| Crystal | Symmetry | System | Theory | Remark | Result |
|---|---|---|---|---|---|
| TaFeTe2 | P3m1 | two-dimensional crystal, 1 ML | HSE06+D3(BJ) | doubtful: the cells may be in different spin or electronic states, so their differences needn't come from the stated change | theoretical electronic band gap 0.42 eV |
| ordered Hf0.25Ti0.75N | I4/mmm | neutral vacancy on the Ti sublattice (V_Ti) (site 2 of 2), 32-site supercell, all Δμ = 0 relative to the elemental phases | r²SCAN | - | formation energy E_f 2.83 eV |
| BaPt4Si4 | I4/m | (100) facet, slab thickness = 12.7 Å | r²SCAN+SOC | - | density of states N(E) averaged over approximately E_F ± 0.2 eV 0.340 states/eV per atom |
| KTlCl2 | R-3m | neutral vacancy on the K sublattice (V_K), 28-site supercell, all Δμ = 0 relative to the elemental phases | SevenNet-0 (machine-learned potential) | - | formation energy E_f 3.08 eV |
| Sc5AgS8 | I-4m2 | - | HSE06 | - | theoretical widest gap in the density of states around E_F 2.428 eV; theoretical E_LUMO − E_HOMO 2.428 eV |
| Ti4Pt5Zn | P4/mmm | (110) surface, 7.9 Å film | r²SCAN+SOC | doubtful: it includes the strain energy of another functional's geometry | surface energy σ 2.16 J/m² |
| MnCo2Ge | Fm-3m | - | PBEsol | - | volume 11.3 Å3/atom |
| BaCuAs | P63/mmc | neutral As on the Cu site (As_Cu), 24-site supercell, all Δμ = 0 relative to the elemental phases | HSE06 | doubtful: it includes the strain energy of another functional's geometry | formation energy E_f 0.35 eV |
| ordered Cd0.25Zn0.75Se0.25Te0.75 | R3m | In atom occupying a Cd lattice site (In_Cd), sublattice concentration 1/4 | AM05 | - | theoretical widest gap in the density of states around E_F 0.430 eV; theoretical E_LUMO − E_HOMO 0.000 eV |
| Ca2HgBr6 | C2/m | two-dimensional crystal, 4 ML | HSE12s+SOC | - | electron affinity 4.74 eV |
| Heusler ScNi2Ga | - | (110) facet, slab thickness = 6.3 Å | HSE12s | doubtful: it includes the strain energy of another functional's geometry | surface energy σ 1.49 J/m² |
| CrAl4 | I4/m | (101) surface, 12.1 Å film | LDA | - | density of states N(E) averaged over approximately E_F ± 0.2 eV 0.605 states/eV per atom; DOS spin polarization near E_F 5.70 %; maximum local spin moment 1.639 μ_B |
| LaGd3Cd12 | P-6m2 | - | HISS | - | density of states N(E) averaged over approximately E_F ± 0.4 eV 0.436 states/eV per atom; DOS spin polarization near E_F -6.57 %; maximum local spin moment 7.243 μ_B |
| SnGe9Si2 | Cm | As atom occupying a Ge lattice site (As_Ge) (site 4 of 9), sublattice concentration 1/27 | r²SCAN | doubtful | substitution energy 0.59 eV |
| TaW6Mo | P4/mmm | neutral Mo on the W site (Mo_W) (site 3 of 3), supercell of 32 atoms | r²SCAN | - | density of states N(E) averaged over approximately E_F ± 0.4 eV 0.388 states/eV per atom |
| Y7Au2Te2 | Imm2 | Al substituting for Au, 1 in 6 | SCAN+rVV10 | doubtful: it includes the strain energy of another functional's geometry | substitution energy 1.79 eV |